Calculated properties

We ran HSE06 on Hg2SiS4 (I-42m) and found that its unit-cell edge length a is 5.934 Å, its unit-cell edge length c is 9.940 Å, its calculated density is 5.291 g/cm³ and its average nearest-neighbor distance ⟨dNN⟩ is 2.250 Å.

When Cu5Sn (Cmmm) (at 16 GPa) is calculated with GAM, the mean density of states in a window of roughly ±0.2 eV centred on EF is 0.265 states/eV per atom.

We ran HSE06+D3 on CF4 (Cmc21) (at 2 GPa) and found that its calculated smallest direct gap is 12.20 eV.

We ran PBEsol+DMFT on Cr3Ru5 (Cmmm) (constrained to the Cr3Ni5 lattice) and found that its largest paramagnetic-state d-shell local moment at long times is 0.266 μB, its largest instantaneous d-shell magnetic moment is 1.932 μB and its mass enhancement m*/m is 1.220.

When anti-rutile Ti2N (applied [110]–[001] shear of +4.5%) is calculated with PET-OMat-S (machine-learned potential), the strain energy per atom is 10.55 meV/atom and the shear stress τ is 6.142 GPa.

When Cd3SeTe2 (Immm) is calculated with PBEsol, the mean density of states in a window of roughly ±0.2 eV centred on EF is 0.365 states/eV per atom.

When Ta5NbMo6 (Immm) ((100) plane strained biaxially by -1.5%) is calculated with r2SCAN, the longest Mo–neighbour distance in the first coordination sphere is 2.811 Å and the strain perpendicular to the (100) plane is 1.713 %.

We ran PBEsol on MnCr3Te4 (P-42m) and found that its magnetization M is 0.10 μ_B/atom.

When Nb (Pm-3n) is calculated with mBEEF, the calculated band gap Eg is 0.00 eV. Experimentally, Nb (phase not stated) has a band gap of 0 eV (a metal, no gap).

We ran r2SCAN+D3(BJ)-ATM on HfPdCu (I4mm) ((110) plane strained biaxially by -1%) and found that its V/N is 15.6 Å^3/atom.

We ran HSE06+BSE on C7H5P (Pc) (+1% uniaxial strain along [010]) (remark: doubtful: the cell may not be fully relaxed) and found that its binding energy of the first direct exciton is 1.676 eV.

When ordered In0.75Ga0.25Sb (I-42m) is calculated with HSE06, the calculated band gap Eg is 0.32 eV.

We ran HSE06 on Li2HgGeS2Se2 (Fmm2) ((001) plane strained biaxially by +2%) and found that its calculated smallest direct gap is 2.010 eV, its orientationally averaged effective hole mass (harmonic average) is 0.617 mₑ, its strain energy per atom is 3.431 meV/atom and its average of the two in-plane principal stresses (tension taken as positive) is 1.170 GPa.

We ran PBEsol+DMFT on Y4PdAu2Zn (R-3m) (uniaxial strain ε = +2% along [11-20]) and found that its calculated band gap Eg is 0.00 eV.

We ran rev-vdW-DF2 on Sc2SSe2 (R3m) and found that its bulk modulus B is 37 GPa.

We ran HISS on RbCl2 (I4/mmm) and found that its calculated smallest direct gap is 5.199 eV and its orientationally averaged effective hole mass (harmonic average) is 1.932 mₑ.

We ran r2SCAN on RbGeBi (P63mc) and found that its calculated density is 5.591 g/cm³, its average nearest-neighbor distance ⟨dNN⟩ is 3.081 Å, its unit-cell edge length a is 4.314 Å, its unit-cell edge length c is 13.53 Å and its ⟨dNN⟩ (Ge site, 3-fold coordination) is 2.834 Å.

When Ge8SiC7 (P3m1) is calculated with rVV10, the mean density of states in a window of roughly ±0.4 eV centred on EF is 0.243 states/eV per atom.

We ran PBEsol on C3Si7 (Cm) and found that its calculated band gap Eg is 0.00 eV.

When Mg3Cd2ZnS6 (P-4m2) is calculated with LDA, the orientationally averaged effective hole mass (harmonic average) is 0.507 mₑ.

When Na2Li2MgZnTe4 (Cm) (+3.6% uniaxial strain along [010], other dimensions held) is calculated with r2SCAN+rVV10, the electron effective mass m* is 0.20 mₑ.

We ran rev-vdW-DF2 on ordered Ta0.5Nb0.5S2 (P1) and found that its V/N is 19.3 Å^3/atom.

We ran mBJ on BaSiAs2O8 (C2/m) and found that its electron effective mass m* is 0.62 mₑ.

When PbCdSnS3 (P3m1) is calculated with HSE06 (remark: doubtful), the electron effective mass m* is 0.20 mₑ.